1. InGaZnO4 in a low-density amorphous state at 4.75 g/cm³, In atom (bonded to 5 O; 3.44 Å from the defect) at interstitial H (charge +1; as a hydroxyl; nearest metals Zn at 2.5 Å, In at 2.6 Å, Ga at 2.6 Å, Zn at 2.6 Å and Zn at 2.8 Å): LAK on r²SCAN geometries (remark: such values missed their lab check, which had only other elements; a learned potential made the glass; includes a lasting rearrangement of the glass) ¹¹⁵In quadrupolar coupling constant C_Q 361 MHz